Simulation summary

Task: estimate the r2SCAN+rVV10//rev-vdW-DF2 result for the reaction 5 Mo(C6H6)2(g) + Si3H8(g) → Mo5Si3(s) + 10 C6H6(g) + 4 H2(g) (remark: this method missed its lab check, putting depositions too far uphill).
Answer: electronic reaction energy -11.30 eV, reaction free energy with each gas at 1 bar (200 °C) -16.57 eV, reaction free energy with each gas at 1 bar (300 °C) -17.64 eV and reaction free energy with each gas at 1 bar (400 °C) -18.70 eV

Task: estimate the HSE06 at r2SCAN's lattice result for a pair made of aluminum-site zirconium and hydrogen at an interstitial site (Zr$_{Al}$–H$_{i}$) in AlN (charge 0, Cs symmetry).
Answer: mean distance from H to 2 Al neighbours (for the defect's H) 1.819 Å

Task: estimate the PBEsol on HSE06 geometries result for zirconium-site technetium (TcZr) in monoclinic ZrO$_2$ (P2$_1$/c) (charge +2, spin 1/2, about C1 symmetry, nucleus: Zr with 7 O at 2.04 to 2.27 Å, 3.44 Å from the atom with the most spin) (remark: hardly checked against measurements for such a metal; the isotropic part is numerically unsure by about 3 MHz; the isotropic part lacks core polarization).
Answer: isotropic ⁹¹Zr hyperfine coupling a -15.6 MHz

Task: estimate the r2SCAN result for a pair made of oxygen-site carbon and hafnium-site silicon (CO–SiHf) in monoclinic HfO$_2$ (P2$_1$/c) (on the O site with 4 Hf neighbours at a mean 2.20 Å, net spin 1 μB at charge +1 and 0 μB at charge 0) (remark: it has rearranged away from the named sites; one charge is never the lowest (negative U); the host also self-traps holes; such energies were too low in their lab check).
Answer: vertical emission energy if radiative (hole capture at charge 0) 1.63 eV and vertical photoionization energy (hole release from charge +1) 3.90 eV

Q: What does r2SCAN give for a Ga atom (with a share of the trapped electrons; neighbours O at 1.84, 1.92 and 1.93 Å; nearest metal In at 2.60 Å; 3.58 Å from the defect) at interstitial H (charge -1; as a hydroxyl; nearest metals Ga at 2.4 Å, Ga at 2.5 Å, Ga at 2.6 Å, Ga at 2.6 Å and In at 2.8 Å) in amorphous In-Ga oxide (In:Ga = 1:2) (remark: such values missed their lab check; a learned potential made the glass; metals trap two of the electrons, and in HSE06 such forms are almost never as stable as charge +1; includes a lasting rearrangement of the glass)?
A: The quadrupole coupling C_Q of ⁷¹Ga is -21.0 MHz and the field-gradient asymmetry η is 0.33.

Q: What does rev-vdW-DF2 give for an ordered monolayer of the amine C10H6F17N (R-NH2 → RNH2*, R = 1H,1H,2H,2H-perfluorodecyl) on bare Rh(111) (3.22 molecules per nm², 2 per cell) (remark: this kind of calculation missed its lab check)?
A: The monolayer thickness (from the uncoated surface's top atom to the molecules', not counting H) is 13.0 Å.

Q: What does r2SCAN with HSE06 band edges give for Zr on Ge's site in diamond-cubic Ge (Fd-3m) (in the growth that favours it most, with chemical potentials relative to the elements of -1.89 eV for Zr and 0 eV for Ge) (remark: an unsure finite-size correction; not checked against measurements)?
A: The formation energy with Fermi level at valence band top (charge -1) is 4.28 eV.

Q: What does HSE06 on r2SCAN+rVV10 geometries give for In-doped polar orthorhombic HfO$_2$ (Pca2₁) with In on 6.25% of cation sites and charge-compensating vacancies on 1.56% of O sites (clamped to the polar phase's (111) plane at +2% biaxial strain, in its own lowest orientation, one quasi-random Hf30In2O63 cell) (remark: not checked against measurements)?
A: The energy relative to the polar Pca21 film is 0.0 meV per formula unit.

Q: What does r2SCAN+rVV10 give for a loss peak (mostly the O-H stretch of hydrogen-bonded OH bonded to Hf) in the infrared difference spectrum (after less before, reacting groups only, field normal to the surface, 20 cm-1 line width) of the step O-Hf(C5H5)(OH)2* + H2O → O-Hf(OH)3* + CpH (earlier: HfCp(NMe2)3 binds at O-H and loses NMe2 as HNMe2, then H2O replaces the grafted group's NMe2 with OH, releasing HNMe2 (twice)) on α-cristobalite SiO$_2$(101) surface with 4.9 single silanol groups per nm² (1.6 nm² cell) (remark: such values missed their lab check in r2SCAN+rVV10; the product may have lower forms)?
A: The harmonic wavenumber is 3668 cm-1.

Q: What does HSE06 on r2SCAN geometries give for an O atom (bonded to 3 In and 1 Ga; to 2 In and 1 Ga without the defect; 3.33 Å from the defect) at an O vacancy (charge 0; the missing O was bonded to 3 In and 1 Zn; nearest metals In at 1.7 Å, Zn at 1.8 Å, In at 2.1 Å, In at 2.6 Å and Zn at 3.5 Å) in amorphous In-Ga-Zn oxide (In:Ga:Zn = 2:1:2) (remark: such values missed their lab check; a learned potential made the glass)?
A: The quadrupole coupling C_Q of ¹⁷O is -2.33 MHz.

Task: estimate the LAK ΔSCF on r2SCAN geometries result for an In atom (neighbours O at 2.13, 2.16, 2.18, 2.23 and 2.26 Å; H at 1.96 Å; nearest metal Zn at 3.08 Å; 1.96 Å from the defect) at an O vacancy holding two H (charge 0; as two H on metals; the missing O was bonded to 3 In and 1 Zn; nearest metals In at 2.0 Å, In at 2.1 Å, Zn at 2.5 Å, In at 2.6 Å and Zn at 3.2 Å) in amorphous multicomponent oxide with In, Ga and Zn cations in a mole ratio of 2:1:3 (remark: not checked against measurements; a learned potential made the glass).
Answer: core-level In 3d binding-energy shift (relative to its element's mean in the defect-free film) 0.04 eV

Q: What does LAK on r2SCAN geometries give for an O atom (bonded to 3 Ga; 2.70 Å from the defect) at interstitial H (charge +1; as a hydroxyl; nearest metals Ga at 2.4 Å, Ga at 2.5 Å, Ga at 2.5 Å, Ga at 2.6 Å and Ga at 3.0 Å) in a-Ga$_2$O$_3$ (remark: such values missed their lab check; a learned potential made the glass)?
A: The quadrupole coupling C_Q of ¹⁷O is 6.22 MHz.